Computed values

Calculations on an isolated Na atom on suspended defect-free single-layer h-BN, strained 4% biaxially in tension with RPBE on r²SCAN+rVV10 geometries (remark: not checked against measurements) yield a barrier to pass through the sheet from where it lands of 8.41 eV. Calculations on gaseous MoO(OMe) (name: methoxooxomolybdenum) with binary-encounter-Bethe (BEB) theory on Hartree-Fock orbitals with an ωB97M-V threshold (remark: not checked against measurements; Hartree-Fock's electronic state may differ from DFT's) yield a total electron-impact ionization cross section at 8 eV of 0.0296 Å², a total electron-impact ionization cross section at 10 eV of 0.288 Å², a total electron-impact ionization cross section at 12 eV of 0.605 Å², a total electron-impact ionization cross section at 15 eV of 1.46 Å², a total electron-impact ionization cross section at 20 eV of 3.45 Å² and a total electron-impact ionization cross section at 30 eV of 6.47 Å². With ωB97X-D3(BJ), we obtain for gaseous SiCpH3 (name: (cyclopentadienyl)silane) a largest H-Si-H angle of 110 degrees. Calculations on LuNiGe3 in Cmmm, No. 65 (r2SCAN structure, axes c < a < b) with DFT-r2SCAN yield a mean Fermi velocity of 7.79 ×10⁵ m/s. Calculations on the reaction [C4H9S]* + Ru(EtCp)(NC4H4) → EtCp* + [C4H9S]Ru(NC4H4) (Ru(EtCp)(NC4H4) = (ethylcyclopentadienyl)(pyrrolyl)ruthenium) at a full inhibitor layer of butanethiol (bound by BuSH → C4H9S* + ½ H2; 5.7 per nm²) on bare Ru(0001) (1.57 nm² cell, gas at 10 Pa) with transition-state theory on r²SCAN+rVV10 (remark: not checked against measurements; a structure isn't fully relaxed; an inhibitor lifts off the surface, over an unknown barrier; from a constrained structure, not a true saddle; its electronic state is in doubt; the final products' energy is unknown; with estimated vibrations) yield a log10 of the net rate per site in s⁻¹, ignoring competing reactions (150 °C) of -65.6, a log10 of the net rate per site in s⁻¹, ignoring competing reactions (250 °C) of -53.3 and a log10 of the net rate per site in s⁻¹, ignoring competing reactions (350 °C) of -44.9. Calculations on HCl attack on Si(OH)3-OH in water with cleavage of the Si-O bond (3 further explicit waters, etchant at 1 mol/L, its parts already together, associative path) with PBE0-D3(BJ)/SMD//B3LYP-D4 (remark: this method missed its lab check; the change with temperature is unreliable) yield a log10 of the Eyring rate per bond in s⁻¹ (80 °C, 1 mol/L of preassociated etchant) of -0.1. With DFT-r2SCAN, we obtain for dhcp lanthanum (remark: the structure isn't fully relaxed; the lattice has imaginary phonons at 295 K in one or more functionals) a lattice constant a of 3.784 Å and a lattice constant c of 12.056 Å. Experiment gives La (P63/mmc) a = 3.77, c = 12.16 Å (α, hexagonal, 293 K). With LAK on r²SCAN geometries, we obtain for a Ga atom (bonded to 3 O; to 4 O without the defect; 1.26 Å from the defect) at an O vacancy holding one H (charge -1; as H on metal; the missing O was bonded to 2 Ga and 2 Zn; nearest metals Ga at 1.3 Å, Zn at 1.8 Å, Zn at 2.0 Å, Zn at 3.1 Å and Ga at 3.6 Å) in amorphous In-Ga-Zn oxide (In:Ga:Zn = 1:3:6) (remark: such values missed their lab check; a learned potential made the glass; metals trap two of the electrons, and in HSE06 such forms are almost never as stable as charge +1; includes a lasting rearrangement of the glass) a quadrupole coupling C_Q of ⁷¹Ga of -32.1 MHz. With ωB97M-V//ωB97X-D3(BJ), we obtain for the gas-phase dissociative electron attachment e⁻ + SnH2Et2 → SnH2Et + C2H5⁻ (remark: not checked against measurements) a thermochemical threshold energy at 0 K of 2.97 eV. Calculations on the gas-phase dissociative ionization e⁻ + GaH(NMe2)2 → GaH(NMe2) + NMe2⁺ + 2 e⁻ with PBE0-D3(BJ)//ωB97X-D3(BJ) (remark: not checked against measurements; a ground state's spin is unsure; the ion is taken intact, though it has a lower isomer) yield a thermochemical threshold energy at 0 K of 11.73 eV. With r²SCAN+rVV10, we obtain for a 4-layer stack of H-MoTe2 in AbA BcB CbC AcA stacking (sites lettered from the bottom, anions in capitals) a lattice constant (fixed at the lone layer's) of 3.536 Å. Calculations on interstitial F (2.5 Å into the amorphous HfO2 from the electrode's outer plane; nearest its centre are F at 0.0 Å, Hf at 2.1 Å and Hf at 2.1 Å) in a stack of TiN(001)–amorphous HfO2–TiN(001) junction with O added at an areal density of 5.2 nm⁻² with PBEsol on r²SCAN geometries (remark: atoms' shifts narrowly missed their lab check; one small model of the interface; the stack has a lower, rebuilt form; includes a wider rearrangement of the stack; atoms move off their sites) yield an initial-state O 1s binding-energy shift caused by the defect (one atom 2.8 Å from the defect's centre, the lower in value of 2 sorts there) of -0.20 eV, an initial-state O 1s binding-energy shift caused by the defect (one atom 2.8 Å from the defect's centre, the higher in value of 2 sorts there) of -0.01 eV, an initial-state N 1s binding-energy shift caused by the defect (one atom 2.9 Å from the defect's centre) of 0.06 eV, an initial-state O 1s binding-energy shift caused by the defect (one atom 3.0 Å from the defect's centre) of 0.00 eV, an initial-state N 1s binding-energy shift caused by the defect (one atom 3.1 Å from the defect's centre) of 0.10 eV and an initial-state O 1s binding-energy shift caused by the defect (one atom 3.1 Å from the defect's centre) of -0.16 eV. With ωB97M-V//r²SCAN+rVV10, we obtain for tetraisopropoxohafnium adsorbed on amorphous Al2O3 with 7.2 OH per 100 Å² of surface (2.22 nm² cell) (remark: not checked against measurements; includes a surface proton's move; one patch of a glass that a learned potential made; the slab has a lower form) a molecular adsorption energy (negative if bound) of -2.98 eV. Calculations on N at an interstitial site in cubic dysprosium oxide with DFT-HSE06 (remark: a lower state may be missing; the guest may have taken a host atom's site; a further charge may be stable; this method missed its lab check) yield a lowest stable charge of -3 e. Calculations on Pca2₁ Hf0.5Zr0.5O2 with 12.5% Sc on cation sites, compensated by vacancies on 3.12% of O sites (stress-free, one quasi-random Hf14Zr14Sc4O62 cell) with r²SCAN+rVV10 yield a density of 7.680 g/cm³ and an effective polar phonon frequency of 264 cm-1. Calculations on the Si-O bond-breaking step in wet etching of low-k OSG (modeled by the Si(CH3)(OH)2-OH cluster) by HF plus H3O⁺ in water (3 further explicit waters, etchant at 1 mol/L, its parts already together, associative path) with ωB97M-V/SMD//B3LYP-D4 (remark: this method missed its lab check) yield a Gibbs energy of the reactant complex relative to the separated reactants (25 °C) of 22.8 kJ/mol, a Gibbs energy of the first transition state relative to the separated reactants (Si-F forms and 3 H transfers, 25 °C) of 65.0 kJ/mol, a Gibbs energy of the first intermediate relative to the separated reactants (adduct, 25 °C) of 20.2 kJ/mol, a Gibbs energy of the second intermediate relative to the separated reactants (adduct, 25 °C) of 20.0 kJ/mol and a Gibbs energy of the product complex relative to the separated reactants (25 °C) of -8.7 kJ/mol. With r²SCAN ΔSCF on r²SCAN+rVV10 geometries, we obtain for a surface Ru atom (bonded to H, 6 Al and 4 Ru, and to Si of the adsorbate; 0.1 Å above the adsorbate-free surface's top heavy atom; one of 4 alike) beside reacted Si2H6 (split into 2 × SiH (on Ru) and 4 × H (on Ru)) on clean (110) surface of RuAl (coverage 1.00 per nm²) (remark: its lab check passed, but had no case like this; its calibration, in a metal, may not carry over; other products may be lower) a core-level Ru 3d5/2 binding energy (from the Fermi level, calibrated to one measured line) of 279.04 eV. Calculations on an O atom (bonded to S, and to Al of the surface) of intact adsorbed SO2 on clean (110) surface of NiAl (coverage 1.08 per nm²) with r²SCAN ΔSCF on r²SCAN+rVV10 geometries (remark: not checked against measurements) yield a core-level O 1s binding-energy shift (relative to O bonded to S in gaseous SO2, after adding the adsorbate-free surface's work function) of -4.15 eV, an initial-state part of the O 1s shift (relative to O bonded to S in gaseous SO2, after adding the adsorbate-free surface's work function) of -0.68 eV and a final-state (screening) part of the O 1s shift (relative to O bonded to S in gaseous SO2, after adding the adsorbate-free surface's work function) of -3.47 eV. Calculations on HCHO(a) → HCO(a) + H(a) on the Al-terminated (110) face of Al3Ta with optB88-vdW//rev-vdW-DF2 (remark: not checked against measurements) yield a reaction energy (each species adsorbed separately) of 0.85 eV. Calculations on C on the N site in wurtzite aluminum nitride (charge 0, spin 1/2, about Cs symmetry, nucleus: Al with 4 N at 1.89 to 1.92 Å, 4.79 Å from the atom with the most spin) with r²SCAN on HSE06 geometries yield a quadrupole coupling eQVzz/h of ²⁷Al of 2.96 MHz and a net spin on the atom (in its Voronoi cell) of 0.006 electrons. Calculations on AlN in the flat-layer P6_3/mmc-type hexagonal structure (planarity imposed), 8.33% of cation sites occupied by Cr (stress-free, one quasi-random Al44Cr4N48 cell) with DFT (LDA) (remark: not checked against measurements) yield an energy relative to the wurtzite phase of 115.6 meV per formula unit. With ωB97M-V//r²SCAN+rVV10, we obtain for CF4 on clean Ge(100)-p(2×2) with buckled dimers (coverage 0.78 per nm², intact) (remark: the same calculation in r2SCAN+rVV10 missed its lab check) an adsorption energy (negative if bound) of -0.24 eV. With HISS, we obtain for interstitial Cu in monoclinic HfO2 in P21/c (net spin 0 μB at charge +1 and 1 μB at charge 0) (remark: one charge is never the lowest (negative U); the host also self-traps holes; such values missed their lab check) a vertical emission energy if radiative (hole capture at charge 0) of 4.40 eV. With ωB97M-V//ωB97X-D3(BJ), we obtain for the gas-phase reaction e + RuCl2(CO)3 → RuCl(CO)3 + Cl⁺ + 2e (remark: not checked against measurements) a thermochemical threshold energy at 0 K of 15.87 eV.